crystal; symmetry; method; lowest zone-centre optic mode frequency (negative when imaginary) [cm^-1]
GeZn2PSb; P4mm; PET-OMat-S (machine-learned potential); -95.33